DFT results

With LAK on r²SCAN geometries, we obtain for an O atom (bonded to 2 In and 1 Ga at 1.85 to 2.20 Å) in amorphous InGaO_x (In/Ga = 1/2) (defect-free quenched configuration #7) (remark: such values missed their lab check; a learned potential made the glass) a NQCC C_Q for ¹⁷O of 4.34 MHz.
With r2SCAN meta-GGA, we obtain for an O atom (bonded to 1 In, 1 Ga and 1 Zn; 2.75 Å from the defect) at an O vacancy (charge 0; the missing O was bonded to 2 In, 1 Ga and 1 Zn; nearest metals Zn at 1.7 Å, Ga at 1.7 Å, In at 2.4 Å, In at 2.4 Å and Ga at 3.3 Å) in amorphous In-Ga-Zn oxide (In:Ga:Zn = 4:1:1) (remark: such values missed their lab check; a learned potential made the glass) a NQCC C_Q for ¹⁷O of 5.75 MHz and an EFG asymmetry parameter η of 0.37.
With HSE06 on r²SCAN geometries, we obtain for an O atom (bonded to 3 In and 1 Zn; 3.93 Å from the defect) at interstitial H (charge -1; as H on metal; nearest metals Ga at 1.6 Å, In at 2.9 Å, In at 3.1 Å, Zn at 3.2 Å and In at 3.3 Å) in amorphous mixed oxide of indium, gallium and zinc in the atomic proportions 10:1:1 (remark: such values missed their lab check; a learned potential made the glass; the structure isn't a minimum in HSE06; usually not the lowest form at this charge) a NQCC C_Q for ¹⁷O of 2.30 MHz.
With HSE06 on r²SCAN geometries, we obtain for an O atom (bonded to 1 In, 1 Ga and 2 Zn; 2.72 Å from the defect) at an O vacancy (charge 0; the missing O was bonded to 1 In, 1 Ga and 2 Zn; nearest metals Ga at 1.4 Å, Zn at 1.6 Å, Zn at 1.7 Å, In at 2.7 Å and Zn at 3.3 Å) in amorphous In-Ga-Zn oxide (In:Ga:Zn = 5:1:6) (remark: such values missed their lab check; a learned potential made the glass; the sign means little, as η is near 1) a NQCC C_Q for ¹⁷O of 2.44 MHz.
With LAK on r²SCAN geometries, we obtain for an O atom (bonded to 1 In, 2 Ga and 1 Zn; 2.84 Å from the defect) at interstitial H (charge +1; as a hydroxyl; nearest metals Zn at 2.3 Å, Zn at 2.4 Å, Ga at 2.4 Å, Ga at 2.5 Å and In at 3.0 Å) in amorphous mixed oxide of indium, gallium and zinc in the atomic proportions 2:3:1 (remark: such values missed their lab check; a learned potential made the glass) a NQCC C_Q for ¹⁷O of -2.39 MHz.
Calculations on an O atom (bonded to 1 In and 2 Zn at 1.84 to 2.05 Å) in amorphous mixed oxide of indium, gallium and zinc in the atomic proportions 1:3:6 (defect-free quenched configuration #8) with LAK on r²SCAN geometries (remark: such values missed their lab check; a learned potential made the glass) yield a NQCC C_Q for ¹⁷O of 4.67 MHz.
With LAK on r²SCAN geometries, we obtain for an O atom (bonded to 3 Ga at 1.80 to 1.93 Å) in amorphous InGaO_x (In/Ga = 1/5) (defect-free quenched configuration #7) (remark: such values missed their lab check; a learned potential made the glass) a NQCC C_Q for ¹⁷O of 5.19 MHz.
Calculations on an O atom (bonded to 2 In and 2 Ga; 3.94 Å from the defect) at an O vacancy with one H 2.1 Å away (charge -1; as H on metal; the missing O was bonded to 2 Ga and 1 Zn; the metals nearest to the vacant site are Ga at 1.4 Å, Ga at 1.4 Å, Zn at 2.1 Å, In at 3.1 Å and Zn at 3.1 Å) in amorphous mixed oxide of indium, gallium and zinc in the atomic proportions 1:1:2 with HSE06 on r²SCAN geometries (remark: such values missed their lab check; a learned potential made the glass; metals trap two of the electrons, and in HSE06 such forms are almost never as stable as charge +1) yield a NQCC C_Q for ¹⁷O of 4.21 MHz.
Calculations on an O atom (neighbours Zn at 1.93 Å (which has 4 O), In at 2.09 Å (6 O), In at 2.13 Å (5 O); 2.51 Å from the defect) at an O vacancy with one H 2.6 Å away (charge -1; as H on metal; the missing O was bonded to 2 In and 2 Zn; the metals nearest to the vacant site are Zn at 1.6 Å, In at 1.9 Å, In at 2.1 Å, Zn at 2.5 Å and Zn at 3.5 Å) in amorphous mixed oxide of indium, gallium and zinc in the atomic proportions 2:1:1 with HSE06 on r²SCAN geometries (remark: such values missed their lab check; a learned potential made the glass; metals trap two of the electrons, and in HSE06 such forms are almost never as stable as charge +1) yield a NQCC C_Q for ¹⁷O of 4.52 MHz and an EFG asymmetry parameter η of 0.27.
Calculations on an O atom (bonded to 4 Zn; 3.13 Å from the defect) at an O vacancy holding two H (charge 0; as two H on metals; the missing O was bonded to 4 Zn; nearest metals Zn at 2.0 Å, Zn at 2.1 Å, Zn at 2.4 Å, Zn at 2.8 Å and Zn at 2.9 Å) in amorphous Ga-Zn oxide (Ga:Zn = 1:5) with r2SCAN meta-GGA (remark: such values missed their lab check; a learned potential made the glass; includes a lasting rearrangement of the glass) yield a NQCC C_Q for ¹⁷O of 2.07 MHz and an EFG asymmetry parameter η of 0.45.
With LAK on r²SCAN geometries, we obtain for an O atom (bonded to 2 In and 2 Zn; 3.19 Å from the defect) at an O vacancy holding one H (charge -1; as H on metal; the missing O was bonded to 3 Zn; nearest metals Zn at 1.7 Å, Zn at 1.7 Å, Zn at 2.8 Å, Zn at 3.1 Å and In at 3.1 Å) in amorphous InZnO_x (In/Zn = 1/2) (remark: such values missed their lab check; a learned potential made the glass; it may ionize in a larger cell; metals trap two of the electrons, and in HSE06 such forms are almost never as stable as charge +1; includes a lasting rearrangement of the glass) a NQCC C_Q for ¹⁷O of 2.71 MHz.
With r2SCAN meta-GGA, we obtain for an O atom (bonded to 1 In, 1 Ga and 1 Zn; 3.84 Å from the defect) at an O vacancy with one H 2.1 Å away (charge -1; as H on metal; the missing O was bonded to 1 Ga and 2 Zn; the metals nearest to the vacant site are Ga at 1.5 Å, Zn at 1.6 Å, Zn at 1.9 Å, Ga at 3.3 Å and Zn at 3.4 Å) in amorphous mixed oxide of indium, gallium and zinc in the atomic proportions 1:1:4 (remark: such values missed their lab check; a learned potential made the glass; it may ionize in a larger cell; metals trap two of the electrons, and in HSE06 such forms are almost never as stable as charge +1) a NQCC C_Q for ¹⁷O of 5.23 MHz and an EFG asymmetry parameter η of 0.38.
Calculations on an O atom (bonded to 1 In, 1 Ga and 1 Zn; 2.86 Å from the defect) at interstitial H (charge -1; as H on metal; nearest metals In at 1.8 Å, Zn at 2.5 Å, Ga at 2.9 Å, In at 3.1 Å and Ga at 3.1 Å) in amorphous InGaZnO4 (cooled at 3 K/ps) with HSE06 on r²SCAN geometries (remark: such values missed their lab check; a learned potential made the glass; usually not the lowest form at this charge; includes a lasting rearrangement of the glass) yield a NQCC C_Q for ¹⁷O of -3.83 MHz.
Calculations on an O atom (bonded to 2 In and 2 Ga; 3.45 Å from the defect) at interstitial H (charge +1; as a hydroxyl; nearest metals In at 2.6 Å, In at 2.6 Å, Ga at 2.6 Å, Ga at 2.7 Å and In at 3.0 Å) in amorphous mixed oxide of indium, gallium and zinc in the atomic proportions 3:2:1 with HSE06 on r²SCAN geometries (remark: such values missed their lab check; a learned potential made the glass) yield a NQCC C_Q for ¹⁷O of 1.45 MHz.
With r²SCAN with semicore states, we obtain for an O atom (bonded to 2 Ga and 1 Zn at 1.84 to 2.11 Å) in amorphous GaZnO_x (Ga/Zn = 5/1) (defect-free quenched configuration #7) (remark: such values missed their lab check; a learned potential made the glass) a NQCC C_Q for ¹⁷O of 5.03 MHz.
Calculations on an O atom (bonded to 4 In; 3.16 Å from the defect) at an O vacancy holding one H (charge -1; as H on metal; the missing O was bonded to 4 In; nearest metals In at 2.0 Å, In at 2.3 Å, In at 2.3 Å, In at 2.3 Å and In at 3.6 Å) in amorphous InGaO_x (In/Ga = 3/1) with r2SCAN meta-GGA (remark: such values missed their lab check; a learned potential made the glass; it may ionize in a larger cell; metals trap two of the electrons, and in HSE06 such forms are almost never as stable as charge +1) yield a NQCC C_Q for ¹⁷O of -3.49 MHz and an EFG asymmetry parameter η of 0.31.
Calculations on an O atom (bonded to 3 In and 1 Zn; 3.03 Å from the defect) at interstitial H (charge -1; as a hydroxyl; nearest metals In at 2.4 Å, In at 2.7 Å, In at 2.7 Å, In at 3.3 Å and In at 3.4 Å) in amorphous InZnO_x (In/Zn = 2/1) with r2SCAN meta-GGA (remark: such values missed their lab check; a learned potential made the glass; it may ionize in a larger cell; metals trap two of the electrons, and in HSE06 such forms are almost never as stable as charge +1) yield a NQCC C_Q for ¹⁷O of 2.85 MHz and an EFG asymmetry parameter η of 0.67.
Calculations on an O atom (bonded to 1 In and 3 Zn; 3.05 Å from the defect) at interstitial H (charge +1; as a hydroxyl; nearest metals Zn at 2.4 Å, In at 2.6 Å, In at 2.7 Å, In at 2.8 Å and Zn at 2.8 Å) in amorphous InZnO_x (In/Zn = 5/1) with LAK on r²SCAN geometries (remark: such values missed their lab check; a learned potential made the glass) yield a NQCC C_Q for ¹⁷O of -0.75 MHz.
Calculations on an O atom (bonded to 3 Ga; 3.59 Å from the defect) (the lower in coupling of 2 such) at interstitial H (charge -1; as a hydroxyl; nearest metals Ga at 2.4 Å, Ga at 2.5 Å, Ga at 2.7 Å, Ga at 2.9 Å and Ga at 3.2 Å) in amorphous Ga2O3 with LAK on r²SCAN geometries (remark: such values missed their lab check; a learned potential made the glass; metals trap two of the electrons; includes a lasting rearrangement of the glass) yield a NQCC C_Q for ¹⁷O of -4.83 MHz.
Calculations on an O atom (bonded to 2 In and 2 Zn; to 1 In and 3 Zn without the defect; 2.81 Å from the defect) at an O vacancy holding one H (charge -1; as H on metal; the missing O was bonded to 1 In and 3 Zn; nearest metals Zn at 1.9 Å, Zn at 2.1 Å, Zn at 2.1 Å, In at 2.2 Å and Zn at 3.1 Å) in amorphous InZnO_x (In/Zn = 1/3) with HSE06 on r²SCAN geometries (remark: such values missed their lab check; a learned potential made the glass; it may ionize in a larger cell; metals trap two of the electrons, and in HSE06 such forms are almost never as stable as charge +1) yield a NQCC C_Q for ¹⁷O of -3.14 MHz.
Calculations on an O atom (bonded to 3 Ga; to 3 Ga and 1 Zn without the defect; 2.28 Å from the defect) at interstitial H (charge -1; as a hydroxyl; nearest metals Ga at 2.4 Å, Zn at 2.4 Å, Zn at 2.5 Å, Ga at 3.0 Å and Ga at 3.4 Å) in amorphous GaZnO_x (Ga/Zn = 2/1) with r2SCAN meta-GGA (remark: such values missed their lab check; a learned potential made the glass; metals trap two of the electrons; includes a lasting rearrangement of the glass) yield a NQCC C_Q for ¹⁷O of 4.75 MHz and an EFG asymmetry parameter η of 0.53.
With HSE06 on r²SCAN geometries, we obtain for an O atom (bonded to 2 Ga and 1 Zn; 2.01 Å from the defect) at interstitial H (charge +1; as a hydroxyl; nearest metals Zn at 2.4 Å, Zn at 2.5 Å, Zn at 2.5 Å, Ga at 3.0 Å and Zn at 3.0 Å) in amorphous Ga-Zn oxide (Ga:Zn = 1:1) (remark: such values missed their lab check; a learned potential made the glass) a NQCC C_Q for ¹⁷O of -3.73 MHz.
With r2SCAN meta-GGA, we obtain for an O atom (bonded to 1 In, 1 Ga and 2 Zn; 3.56 Å from the defect) at interstitial H (charge -1; as a hydroxyl; nearest metals In at 2.7 Å, Zn at 2.7 Å, Zn at 2.7 Å, Ga at 2.9 Å and Zn at 3.0 Å) in amorphous In-Ga-Zn oxide (In:Ga:Zn = 2:1:2) (remark: such values missed their lab check; a learned potential made the glass; metals trap two of the electrons, and in HSE06 such forms are almost never as stable as charge +1; includes a lasting rearrangement of the glass; the sign means little, as η is near 1) a NQCC C_Q for ¹⁷O of -3.12 MHz and an EFG asymmetry parameter η of 0.90.
Calculations on an O atom (bonded to 4 In; 3.36 Å from the defect) at interstitial H (charge -1; as H on metal; nearest metals In at 1.8 Å, In at 1.9 Å, In at 3.1 Å, In at 3.3 Å and Ga at 3.4 Å) in amorphous mixed oxide of indium, gallium and zinc in the atomic proportions 3:1:1 with r2SCAN meta-GGA (remark: such values missed their lab check; a learned potential made the glass; usually not the lowest form at this charge) yield a NQCC C_Q for ¹⁷O of 2.75 MHz and an EFG asymmetry parameter η of 0.59.